DFT results

- tetragonal AgCuInGaTe4 (space group #82), electrons: r²SCAN + spin-orbit coupling (remark: The undoped crystal's own electrons and holes change the coefficient by 10 μV/K or more up to 10¹⁸ per cm³ at 900 K, and the second set's often at heavier doping and lower temperature too. Those values hang on the gap, and on giving electrons and holes the same relaxation time. r2SCAN usually makes a gap too narrow. HSE06 gives these bands a gap of 0.90 eV) Seebeck coefficient at 900 K (doping 1e+18 per cm³) -235 μV/K, Seebeck coefficient at 900 K (doping 1e+19 per cm³) -200 μV/K, Seebeck coefficient at 900 K (doping 1e+20 per cm³) -141 μV/K
- tetragonal InTe (space group #140), electrons: HSE06 + spin-orbit coupling Seebeck coefficient at 900 K (doping 1e+18 per cm³) -73 μV/K, Seebeck coefficient at 900 K (doping 1e+19 per cm³) -119 μV/K, Seebeck coefficient at 900 K (doping 1e+20 per cm³) -211 μV/K, Seebeck coefficient at 900 K (doping 1e+21 per cm³) -91 μV/K
- orthorhombic AgPSe (space group #62), holes: HSE06 + spin-orbit coupling Seebeck coefficient at 900 K (doping 1e+18 per cm³) -53 μV/K, Seebeck coefficient at 900 K (doping 1e+19 per cm³) -42 μV/K, Seebeck coefficient at 900 K (doping 1e+20 per cm³) 53 μV/K, Seebeck coefficient at 900 K (doping 1e+21 per cm³) 62 μV/K
- monoclinic tin tungsten oxide SnWO4 (space group #14), holes: r²SCAN + spin-orbit coupling Seebeck coefficient at 900 K (doping 1e+18 per cm³) 752 μV/K, Seebeck coefficient at 900 K (doping 1e+19 per cm³) 554 μV/K, Seebeck coefficient at 900 K (doping 1e+20 per cm³) 355 μV/K, Seebeck coefficient at 900 K (doping 1e+21 per cm³) 158 μV/K
- hexagonal potassium niobium sulfide KNbS2 (space group #194), holes: HSE06 + spin-orbit coupling Seebeck coefficient at 900 K (doping 1e+18 per cm³) 586 μV/K, Seebeck coefficient at 900 K (doping 1e+19 per cm³) 394 μV/K, Seebeck coefficient at 900 K (doping 1e+20 per cm³) 219 μV/K, Seebeck coefficient at 900 K (doping 1e+21 per cm³) 108 μV/K
- K2Cd(SeO3)2 (space group R-3m), holes: r²SCAN + spin-orbit coupling (remark: The holes are so heavy that they may hop rather than move in bands, which the calculation assumes) Seebeck coefficient at 900 K (doping 1e+18 per cm³) 840 μV/K, Seebeck coefficient at 900 K (doping 1e+19 per cm³) 642 μV/K, Seebeck coefficient at 900 K (doping 1e+20 per cm³) 443 μV/K, Seebeck coefficient at 900 K (doping 1e+21 per cm³) 243 μV/K
- monoclinic silver arsenide Ag2As3 (space group #12), holes: HSE06 + spin-orbit coupling Seebeck coefficient at 900 K (doping 1e+18 per cm³) -54 μV/K, Seebeck coefficient at 900 K (doping 1e+19 per cm³) 443 μV/K, Seebeck coefficient at 900 K (doping 1e+20 per cm³) 311 μV/K, Seebeck coefficient at 900 K (doping 1e+21 per cm³) 123 μV/K
- rhombohedral CdGaSbS (space group #160), electrons: HSE06 + spin-orbit coupling Seebeck coefficient at 900 K (doping 1e+18 per cm³) -370 μV/K, Seebeck coefficient at 900 K (doping 1e+19 per cm³) -212 μV/K, Seebeck coefficient at 900 K (doping 1e+20 per cm³) -83 μV/K
- orthorhombic magnesium tin oxide Mg3Sn2O7 (space group #36), holes: HSE06 + spin-orbit coupling (remark: The holes are so heavy that they may hop rather than move in bands, which the calculation assumes) Seebeck coefficient at 900 K (doping 1e+18 per cm³) 888 μV/K, Seebeck coefficient at 900 K (doping 1e+19 per cm³) 689 μV/K, Seebeck coefficient at 900 K (doping 1e+20 per cm³) 491 μV/K, Seebeck coefficient at 900 K (doping 1e+21 per cm³) 292 μV/K
- hexagonal yttrium platinum arsenide YPtAs (space group #194), electrons: r²SCAN + spin-orbit coupling (remark: The undoped crystal's own electrons and holes change the coefficient by 10 μV/K or more up to 10²¹ per cm³ at 300 K, up to 10²¹ at 600 K and up to 10²¹ at 900 K, and the second set's often at heavier doping and lower temperature too. Those values hang on the overlap, and on giving electrons and holes the same relaxation time. r2SCAN can close a real gap) Seebeck coefficient at 900 K (doping 1e+18 per cm³) -15 μV/K, Seebeck coefficient at 900 K (doping 1e+19 per cm³) -15 μV/K, Seebeck coefficient at 900 K (doping 1e+20 per cm³) -15 μV/K, Seebeck coefficient at 900 K (doping 1e+21 per cm³) -11 μV/K
- monoclinic lithium lanthanum oxide LiLaO2 (space group #14), electrons: HSE06 + spin-orbit coupling Seebeck coefficient at 900 K (doping 1e+18 per cm³) -749 μV/K, Seebeck coefficient at 900 K (doping 1e+19 per cm³) -551 μV/K, Seebeck coefficient at 900 K (doping 1e+20 per cm³) -354 μV/K, Seebeck coefficient at 900 K (doping 1e+21 per cm³) -170 μV/K
- Ag2BeSnS4 (space group I-42m), holes: HSE06 + spin-orbit coupling Seebeck coefficient at 900 K (doping 1e+18 per cm³) 757 μV/K, Seebeck coefficient at 900 K (doping 1e+19 per cm³) 560 μV/K, Seebeck coefficient at 900 K (doping 1e+20 per cm³) 363 μV/K, Seebeck coefficient at 900 K (doping 1e+21 per cm³) 178 μV/K
- tetragonal Ag2CdGeO4 (space group #82), holes: r²SCAN + spin-orbit coupling (remark: The undoped crystal's own electrons and holes change the coefficient by 10 μV/K or more up to 10²⁰ per cm³ at 300 K, up to 10²⁰ at 600 K and up to 10²¹ at 900 K, and the second set's often at heavier doping and lower temperature too. Those values, of which some even have their sign reversed, hang on the overlap, and on giving electrons and holes the same relaxation time. r2SCAN can close a real gap. HSE06 gives these bands a gap of 0.83 eV) Seebeck coefficient at 900 K (doping 1e+18 per cm³) -57 μV/K, Seebeck coefficient at 900 K (doping 1e+19 per cm³) -54 μV/K, Seebeck coefficient at 900 K (doping 1e+20 per cm³) -23 μV/K, Seebeck coefficient at 900 K (doping 1e+21 per cm³) 93 μV/K
- triclinic Na4SiO4 (space group #2), holes: HSE06 + spin-orbit coupling (remark: The holes are so heavy that they may hop rather than move in bands, which the calculation assumes) Seebeck coefficient at 900 K (doping 1e+18 per cm³) 921 μV/K, Seebeck coefficient at 900 K (doping 1e+19 per cm³) 723 μV/K, Seebeck coefficient at 900 K (doping 1e+20 per cm³) 524 μV/K, Seebeck coefficient at 900 K (doping 1e+21 per cm³) 327 μV/K
- rhombohedral CaTi(SO4)3 (space group #161), electrons: r²SCAN + spin-orbit coupling (remark: The electrons are so heavy that they may hop rather than move in bands, which the calculation assumes) Seebeck coefficient at 900 K (doping 1e+18 per cm³) -819 μV/K, Seebeck coefficient at 900 K (doping 1e+19 per cm³) -621 μV/K, Seebeck coefficient at 900 K (doping 1e+20 per cm³) -422 μV/K, Seebeck coefficient at 900 K (doping 1e+21 per cm³) -222 μV/K
- monoclinic lithium niobium oxide Li2Nb4O11 (space group #15), holes: HSE06 + spin-orbit coupling Seebeck coefficient at 900 K (doping 1e+18 per cm³) 814 μV/K, Seebeck coefficient at 900 K (doping 1e+19 per cm³) 616 μV/K, Seebeck coefficient at 900 K (doping 1e+20 per cm³) 418 μV/K, Seebeck coefficient at 900 K (doping 1e+21 per cm³) 226 μV/K
- calcite-type AlBO3 (space group #167), holes: HSE06 + spin-orbit coupling Seebeck coefficient at 900 K (doping 1e+18 per cm³) 823 μV/K, Seebeck coefficient at 900 K (doping 1e+19 per cm³) 625 μV/K, Seebeck coefficient at 900 K (doping 1e+20 per cm³) 428 μV/K, Seebeck coefficient at 900 K (doping 1e+21 per cm³) 239 μV/K
- orthorhombic Ba(BF4)F (space group #31), holes: r²SCAN + spin-orbit coupling (remark: The holes are so heavy that they may hop rather than move in bands, which the calculation assumes) Seebeck coefficient at 900 K (doping 1e+18 per cm³) 885 μV/K, Seebeck coefficient at 900 K (doping 1e+19 per cm³) 687 μV/K, Seebeck coefficient at 900 K (doping 1e+20 per cm³) 489 μV/K, Seebeck coefficient at 900 K (doping 1e+21 per cm³) 289 μV/K
- K2NiF4-type Ca2GeO4, holes: r²SCAN + spin-orbit coupling Seebeck coefficient at 900 K (doping 1e+18 per cm³) 780 μV/K, Seebeck coefficient at 900 K (doping 1e+19 per cm³) 581 μV/K, Seebeck coefficient at 900 K (doping 1e+20 per cm³) 384 μV/K, Seebeck coefficient at 900 K (doping 1e+21 per cm³) 196 μV/K
- CaRh2Ge2 (space group I4/mmm), electrons: HSE06 + spin-orbit coupling Seebeck coefficient at 900 K (doping 1e+18 per cm³) 1 μV/K, Seebeck coefficient at 900 K (doping 1e+19 per cm³) 1 μV/K, Seebeck coefficient at 900 K (doping 1e+20 per cm³) 1 μV/K, Seebeck coefficient at 900 K (doping 1e+21 per cm³) 2 μV/K
- orthorhombic calcium indium oxide CaIn2O4 (space group #63), electrons: HSE06 + spin-orbit coupling Seebeck coefficient at 900 K (doping 1e+18 per cm³) -469 μV/K, Seebeck coefficient at 900 K (doping 1e+19 per cm³) -274 μV/K, Seebeck coefficient at 900 K (doping 1e+20 per cm³) -108 μV/K
- monoclinic La4N2Te2S (space group #12), electrons: r²SCAN + spin-orbit coupling (remark: The undoped crystal's own electrons and holes change the coefficient by 10 μV/K or more up to 10¹⁹ per cm³ at 900 K, and the second set's often at heavier doping and lower temperature too. Those values hang on the gap, and on giving electrons and holes the same relaxation time. r2SCAN usually makes a gap too narrow. HSE06 gives these bands a gap of 1.10 eV) Seebeck coefficient at 900 K (doping 1e+18 per cm³) -198 μV/K, Seebeck coefficient at 900 K (doping 1e+19 per cm³) -435 μV/K, Seebeck coefficient at 900 K (doping 1e+20 per cm³) -259 μV/K, Seebeck coefficient at 900 K (doping 1e+21 per cm³) -77 μV/K
- monoclinic PtGeSe4 (space group #12), electrons: HSE06 + spin-orbit coupling Seebeck coefficient at 900 K (doping 1e+18 per cm³) -420 μV/K, Seebeck coefficient at 900 K (doping 1e+19 per cm³) -544 μV/K, Seebeck coefficient at 900 K (doping 1e+20 per cm³) -354 μV/K, Seebeck coefficient at 900 K (doping 1e+21 per cm³) -176 μV/K
- HoP (space group Fm-3m), holes: DFT-HSE06 Seebeck coefficient at 900 K (doping 1e+18 per cm³) -13 μV/K, Seebeck coefficient at 900 K (doping 1e+19 per cm³) -13 μV/K, Seebeck coefficient at 900 K (doping 1e+20 per cm³) -7 μV/K, Seebeck coefficient at 900 K (doping 1e+21 per cm³) 39 μV/K
- Mg2V2O7 (space group P-1), electrons: HSE06 + spin-orbit coupling (remark: The electrons are so heavy that they may hop rather than move in bands, which the calculation assumes) Seebeck coefficient at 900 K (doping 1e+18 per cm³) -828 μV/K, Seebeck coefficient at 900 K (doping 1e+19 per cm³) -629 μV/K, Seebeck coefficient at 900 K (doping 1e+20 per cm³) -431 μV/K, Seebeck coefficient at 900 K (doping 1e+21 per cm³) -233 μV/K
- tetragonal Si2BAs (space group #122), electrons: HSE06 + spin-orbit coupling Seebeck coefficient at 900 K (doping 1e+18 per cm³) -141 μV/K, Seebeck coefficient at 900 K (doping 1e+19 per cm³) -364 μV/K, Seebeck coefficient at 900 K (doping 1e+20 per cm³) -207 μV/K, Seebeck coefficient at 900 K (doping 1e+21 per cm³) -64 μV/K
- monoclinic AsTeSe (space group #12), electrons: r²SCAN + spin-orbit coupling (remark: The undoped crystal's own electrons and holes change the coefficient by 10 μV/K or more up to 10¹⁸ per cm³ at 300 K, up to 10¹⁹ at 600 K and up to 10²⁰ at 900 K, and the second set's often at heavier doping and lower temperature too. Those values, of which some even have their sign reversed, hang on the gap, and on giving electrons and holes the same relaxation time. r2SCAN usually makes a gap too narrow. HSE06 gives these bands a gap of 0.43 eV) Seebeck coefficient at 900 K (doping 1e+18 per cm³) 66 μV/K, Seebeck coefficient at 900 K (doping 1e+19 per cm³) -30 μV/K, Seebeck coefficient at 900 K (doping 1e+20 per cm³) -262 μV/K, Seebeck coefficient at 900 K (doping 1e+21 per cm³) -131 μV/K
- tetragonal silver copper vanadium telluride Ag2CuVTe4 (space group #111), electrons: r²SCAN + spin-orbit coupling (remark: The undoped crystal's own electrons and holes change the coefficient by 10 μV/K or more up to 10¹⁹ per cm³ at 600 K and up to 10²⁰ at 900 K, and the second set's often at heavier doping and lower temperature too. Those values, of which some even have their sign reversed, hang on the gap, and on giving electrons and holes the same relaxation time. r2SCAN usually makes a gap too narrow) Seebeck coefficient at 900 K (doping 1e+18 per cm³) 275 μV/K, Seebeck coefficient at 900 K (doping 1e+19 per cm³) 190 μV/K, Seebeck coefficient at 900 K (doping 1e+20 per cm³) -355 μV/K, Seebeck coefficient at 900 K (doping 1e+21 per cm³) -256 μV/K
- cubic ordered Cd0.75Zn0.25O (space group #215), holes: HSE06 + spin-orbit coupling Seebeck coefficient at 900 K (doping 1e+18 per cm³) 792 μV/K, Seebeck coefficient at 900 K (doping 1e+19 per cm³) 624 μV/K, Seebeck coefficient at 900 K (doping 1e+20 per cm³) 426 μV/K, Seebeck coefficient at 900 K (doping 1e+21 per cm³) 232 μV/K
- triclinic ZnGa2Te3S (space group #1), holes: r²SCAN + spin-orbit coupling Seebeck coefficient at 900 K (doping 1e+18 per cm³) 657 μV/K, Seebeck coefficient at 900 K (doping 1e+19 per cm³) 461 μV/K, Seebeck coefficient at 900 K (doping 1e+20 per cm³) 277 μV/K, Seebeck coefficient at 900 K (doping 1e+21 per cm³) 130 μV/K
- cubic intermetallic TaPtAl (space group #216), electrons: HSE06 + spin-orbit coupling Seebeck coefficient at 900 K (doping 1e+18 per cm³) -560 μV/K, Seebeck coefficient at 900 K (doping 1e+19 per cm³) -383 μV/K, Seebeck coefficient at 900 K (doping 1e+20 per cm³) -198 μV/K, Seebeck coefficient at 900 K (doping 1e+21 per cm³) -80 μV/K
- rhombohedral LiAsF6 (space group #148), electrons: r²SCAN + spin-orbit coupling Seebeck coefficient at 900 K (doping 1e+18 per cm³) -662 μV/K, Seebeck coefficient at 900 K (doping 1e+19 per cm³) -464 μV/K, Seebeck coefficient at 900 K (doping 1e+20 per cm³) -270 μV/K, Seebeck coefficient at 900 K (doping 1e+21 per cm³) -105 μV/K